Simulation summary

| Compound | Functional | Remark | Result |
|---|---|---|---|
| Er3Si5/H-terminated diamond(110) | r²SCAN with HSE06 band edges | this method failed its lab check; 4f levels left out | electron barrier 4.17 eV; hole barrier 1.13 eV |
| Ti2N on β-Ga2O3(100) | r²SCAN with HSE06 band edges | this method failed its lab check | electron barrier 0.22 eV; hole barrier 3.96 eV |
| cubic CsCl(110) covered by trigonal BeF2(10-11) | r²SCAN+rVV10 with HSE06 band edges | - | valence offset (film less substrate) -5.40 eV; conduction offset (film less substrate) -0.92 eV |
| Ti3Mg gate on amorphous ZrO2 | r²SCAN | a learned potential made the glass | work function of the parted electrode 3.546 eV; unrelaxed work of separation 3.706 J/m² |